First-principles data

We ran DFT-PBEsol on HfZrNb<sub>2</sub>O<sub>8</sub> in I-42m and found that its E<sub>f</sub> is -3.01 eV per atom.